Simulation summary

formula	space group	case	theory	remark	result
Bi$_2$O$_2$Te	I4/mmm	uniaxial strain ε = +1% along [110]	MS2	-	DOS within ~0.2 eV of E$_F$ 0.057 states/eV per atom
Ti$_4$CuAl	P4/mmm	+1.5% biaxial (110) strain at constant perpendicular cell length	vdW-DF3-opt1	-	DOS within ~0.2 eV of E$_F$ 0.938 states/eV per atom
Ti$_2$PtSe$_6$	C2/m	at 3 gigapascals	vdW-DF-C09	-	DOS within ~0.2 eV of E$_F$ 0.238 states/eV per atom
Zr$_2$PdSi$_2$	Immm	uniaxial strain ε = +1% along [010]	r2SCAN meta-GGA	-	DOS within ~0.2 eV of E$_F$ 0.566 states/eV per atom; strain energy per atom 1.087 meV atom⁻¹; axial stress under uniaxial loading (tensile positive) 2.074 GPa
MoMnRuZn	F$\bar{4}$3m	in the unit cell of MoMnFeZn	TM	-	DOS within ~0.2 eV of E$_F$ 0.741 states/eV per atom; mean magnitude of the group velocity on the Fermi surface 2.487 10⁵ m/s; DOS spin polarization near E$_F$ -77.98 %; highest spin magnetic moment among all atomic sites 0.975 Bohr magnetons
LaCoGa5	P4/mmm	-	DFT-LDA	-	DOS within ~0.2 eV of E$_F$ 0.361 states/eV per atom
Sc$_3$PtCu$_2$Al$_3$	P$\bar{6}$2m	-	WC	-	DOS within ~0.2 eV of E$_F$ 0.585 states/eV per atom
SnTi$_3$C$_2$Se$_2$	P3m1	-	SCAN	-	DOS within ~0.2 eV of E$_F$ 0.366 states/eV per atom
rock-salt TaN	-	-	r2SCAN meta-GGA	-	DOS within ~0.2 eV of E$_F$ 0.407 states/eV per atom
L12 TiAl$_3$	-	uniaxial strain ε = -1% along [110]	revTPSS	-	DOS within ~0.2 eV of E$_F$ 0.578 states/eV per atom; mean magnitude of the group velocity on the Fermi surface 5.207 10⁵ m/s; strain energy per atom 1.194 meV atom⁻¹; axial stress under uniaxial loading (tensile positive) -2.162 GPa
Ti$_2$WAl$_2$	C2/m	at 10 gigapascals	DFT-LDA	-	DOS within ~0.2 eV of E$_F$ 0.678 states/eV per atom
Mo$_5$W$_4$	P$\bar{3}$m1	-	SCAN	-	DOS within ~0.2 eV of E$_F$ 0.499 states/eV per atom
NiSe2	P63mc	-	r2SCAN+D3(BJ)	-	DOS within ~0.2 eV of E$_F$ 0.412 states/eV per atom; G$_{Hill}$ 22.43 GPa; E$_{VRH}$ 59.78 GPa; C$_{11}$ 160.2 GPa; C$_{12}$ 63.48 GPa; C$_{13}$ 28.48 GPa
SnSi$_4$C$_3$Ge$_2$	Imm2	ε$_{biax}$ = -0.5% in the (100) plane	GFN1-xTB (tight binding)	-	DOS within ~0.2 eV of E$_F$ 0.154 states/eV per atom; strain energy per atom 0.339 meV atom⁻¹; mean biaxial stress (tension positive) -0.731 GPa
LaSe$_2$	P4/nmm	-	DFT (PBEsol)	-	DOS within ~0.2 eV of E$_F$ 0.178 states/eV per atom
Ag$_2$Cu$_3$In$_5$	P3m1	-	DFT (PBEsol)	doubtful	DOS within ~0.2 eV of E$_F$ 0.337 states/eV per atom
NiZnAs	F$\bar{4}$3m	-	HSE12	-	DOS within ~0.2 eV of E$_F$ 0.294 states/eV per atom; mean magnitude of the group velocity on the Fermi surface 10.18 10⁵ m/s
CoCuAl$_4$	C2/m	-	r2SCAN meta-GGA	-	DOS within ~0.2 eV of E$_F$ 0.299 states/eV per atom
Ru$_3$Ni	Pmm2	+1.5% biaxial (001) strain at constant perpendicular cell length	LAK	-	DOS within ~0.2 eV of E$_F$ 1.081 states/eV per atom; mean magnitude of the group velocity on the Fermi surface 3.393 10⁵ m/s; strain energy per atom 11.41 meV atom⁻¹; mean biaxial stress (tension positive) 8.750 GPa
Co$_2$NiGa	P4/mmm	in the unit cell of Pt$_2$NiGa	DFT (PBEsol)	-	DOS within ~0.2 eV of E$_F$ 1.675 states/eV per atom; mean magnitude of the group velocity on the Fermi surface 1.365 10⁵ m/s; DOS spin polarization near E$_F$ -84.26 %; C$_{11}$ 85.99 GPa; C$_{12}$ 34.65 GPa; C$_{13}$ 64.45 GPa
Cu2Ag7	P-31m	at 3 GPa	r2SCAN meta-GGA	-	DOS within ~0.2 eV of E$_F$ 0.227 states/eV per atom
Ir$_2$Rh$_3$Ag	P3m1	uniaxial strain ε = -0.75% along [0001]	SCAN	-	DOS within ~0.2 eV of E$_F$ 1.157 states/eV per atom
Mn3Si	Pm-3m	on the lattice of Mn3Ge	r2SCAN meta-GGA	-	DOS within ~0.2 eV of E$_F$ 0.651 states/eV per atom; mean magnitude of the group velocity on the Fermi surface 2.767 10⁵ m/s; DOS spin polarization near E$_F$ -49.35 %; G$_{Hill}$ 76.34 GPa; E$_{VRH}$ 182.1 GPa; C$_{11}$ 164.1 GPa
SrCd2Pt	Cmcm	-	r2SCAN meta-GGA	-	DOS within ~0.2 eV of E$_F$ 0.458 states/eV per atom
GeSiC$_2$	R3m	-	TASK	-	DOS within ~0.2 eV of E$_F$ 0.149 states/eV per atom
ZrNbRu$_2$Co$_2$	Imm2	-	OFR2	-	DOS within ~0.2 eV of E$_F$ 1.179 states/eV per atom
NiSbSe4	C2/m	-	DFT-LDA	-	DOS within ~0.2 eV of E$_F$ 0.617 states/eV per atom
Fe6SnGe	P4/mmm	-	LDA (VWN)	-	DOS within ~0.2 eV of E$_F$ 1.026 states/eV per atom; DOS spin polarization near E$_F$ -57.90 %; highest spin magnetic moment among all atomic sites 2.278 Bohr magnetons
A15 V3Pt	Pm-3n	at 1.5 GPa	DFT (PBEsol)	-	DOS within ~0.2 eV of E$_F$ 1.415 states/eV per atom
CaV$_2$In$_4$	I4/mmm	in the unit cell of CaTi$_2$In$_4$	r2SCAN meta-GGA	-	DOS within ~0.2 eV of E$_F$ 0.664 states/eV per atom; DOS spin polarization near E$_F$ 6.53 %; highest spin magnetic moment among all atomic sites 2.432 Bohr magnetons
PrMo$_2$Si$_2$C	P4/mmm	ε$_{biax}$ = -0.75% in the (001) plane	WC	-	DOS within ~0.2 eV of E$_F$ 0.528 states/eV per atom
NbVBr$_6$	Fm$\bar{3}$m	-	r2SCAN meta-GGA	-	DOS within ~0.2 eV of E$_F$ 0.554 states/eV per atom; DOS spin polarization near E$_F$ -99.28 %; highest spin magnetic moment among all atomic sites 2.578 Bohr magnetons